Computed values

Crystal	Symmetry	Case	Functional	Electron affinity (EA) [eV]
Cd$_{6}$S$_{5}$Te(1 0 0) surface	No. 5	film thickness 18.9 Å	DFT-PBEsol	4.6